Simulation summary

1. chalcopyrite Ga0.5Al0.5P, temperature: 300: hybrid DFT (HSE06) lattice thermal conductivity along c at 300 K by the Boltzmann equation in HSE06 46.92 W/(m K)
2. NbSbO5 (No. 74), temperature: 300: hybrid DFT (HSE06) lattice thermal conductivity along c at 300 K by the Boltzmann equation in HSE06 7.84 W/(m K)
3. KNa4LiAlAs3 (P-1), temperature: 300: hybrid DFT (HSE06) lattice thermal conductivity along c at 300 K by the Boltzmann equation in HSE06 0.69 W/(m K)
4. ordered BeSe0.5S0.5 (No. 122), temperature: 300: hybrid DFT (HSE06) lattice thermal conductivity along c at 300 K by the Boltzmann equation in HSE06 65.07 W/(m K)